HSE06 ΔSCF on r2SCAN+rVV10 geometries run on clean Ge(100)-p(2×2) with buckled dimers, Zr atom (bonded to 4 Cl, and to Ge of the surface) of intact adsorbed ZrCl4, adsorbed at an areal density of 0.78/nm² (remark: not checked against measurements; less sure, as electrons probably drifted into a level that the hole pulls down; less sure for a transition metal in a compound) finished: Zr 3d5/2 XPS peak shift in binding energy, referenced to Zr with 4 bonded Cl neighbours in ZrCl4 vapour = -3.21 eV